DFT results

With r2SCAN+rVV10//rev-vdW-DF2, we obtain for the surface reaction cyclo[C(C(CH)(CH₂))CCHC(CH₂)CHCH](a) → cyclo[C(C(C)(CH₂))CCHC(CH₂)CHCH](a) + H(a) on the Ru(101̄5) facet (remark: the same calculation in rev-vdW-DF2 missed its lab check) an activation energy from the adsorbed reactant of 0.96 eV.
Calculations on H₂(a) → 2 H(a) over Rh(111) predosed with Cl to 7.0 atoms/nm² (slab cell with a surface area of 1.01 nm²) with r2SCAN+rVV10//rev-vdW-DF2 (remark: the same calculation in rev-vdW-DF2 missed its lab check on clean surfaces' barriers; the slab's lower magnetic state isn't used) yield an activation energy from the adsorbed reactant of 0.06 eV, a reverse reaction barrier with respect to separately adsorbed products of 0.74 eV and a transition-state energy relative to the gas-phase reactant of 0.06 eV.
With rev-vdW-DF2, we obtain for CoH(PF₃)(ads) → Co(PF₃)(ads) + H(ads) on CoSi(100) with mixed Co/Si termination (remark: this method missed its lab check) an activation energy from the adsorbed reactant of 0.49 eV.
Calculations on SiI₂N(CH₃)₂(ads) → SiIN(CH₃)₂(ads) + I(ads) on Si-terminated C54-phase TiSi₂(111) with optB88-vdW//rev-vdW-DF2 (remark: the same calculation in rev-vdW-DF2 missed its lab check) yield an activation energy from the adsorbed reactant of 0.27 eV.